aqueous oxidation of the Si-H bond of SiH(SiH3)2-H (a cluster model of silicon) by H2O2 with HCl, 3 additional explicit water molecules, 1 M preassociated etchant, single-step oxidation | PBE0-D3(BJ)/SMD//B3LYP-D4 (remark: this method missed its lab check; the change with temperature is unreliable) | log10 of the Eyring rate per bond in s⁻¹ (80 °C, 1 mol/L of preassociated etchant) -6.0